Benchmark for Cs2KLaF6 (Fm-3m)

Lattice constant a. Calculations give 9.787 Å with HSE. In the lab it is 9.65 Å (cubic elpasolite).